Formula	Method	Isotropic shear modulus [GPa]	Isotropic Young's modulus [GPa]	ν_iso	Elastic tensor component C11 [GPa]	Elastic tensor component C12 [GPa]	Elastic tensor component C13 [GPa]	lab value
cubic Laves phase Al₂Y	r²SCAN	68.5	162	0.184	189	33.7	33.7	C11 = 171 GPa